DFT results

Calculations on HfGeO4 (P-4m2, no. 115) with revPBE yield a CBM effective mass of 0.26 m_e.